DFT results

| compound | space group | system | method | remark | E_vac − E_F [eV] |
|---|---|---|---|---|---|
| (1 0 1)-oriented Ca1 Ir2 Zn4 surface | I4/mmm | 4.1 Å film | r2SCAN | - | 4.57 |
| (1 1 0)-oriented Sn1 V2 surface | I4/mmm | 11.4 Å film | r2SCAN | - | 4.54 |
| Ca2Mg3Ag | P63/mmc | (10-10) surface, 10.5 Å film | PBEsol | - | 3.10 |
| Hf1 Pb1 Pt1 | - | (110) film, about 11 Å thick | HSE06 | - | 4.16 |
| Nb3 Te8 V1 | R-3m | sheet, 2 layers | r²SCAN+D3(BJ) | not the ground state; doubtful | 4.80 |
| (1 0 0)-oriented Al2 Sn2 Sr3 surface | Immm | 6.7 Å film | rev-vdW-DF2 | - | 3.25 |
| Y6Sb5Se | C2/m | (010) surface, 19.2 Å film | HSE06 | - | 3.83 |
| (1 1 0)-oriented L10 VPt surface | - | 17.0 Å film | r2SCAN | - | 4.76 |
| (1 1 0)-oriented La2 Pd1 Ru1 surface | Fm-3m | 12.6 Å film | HSE06 | - | 3.02 |
| (0 1 0)-oriented C6 Nb1 Sc3 Ta2 surface | C2/m | 14.3 Å film | HSEsol+SOC | - | 3.93 |
| (1 0 1)-oriented Hf2 Rh3 Y1 surface | P4/mmm | 9.2 Å film | r²SCAN+SOC | - | 3.62 |
| TaMo | C2/m | (100) surface, 4.0 Å film | HSE06 | - | 4.17 |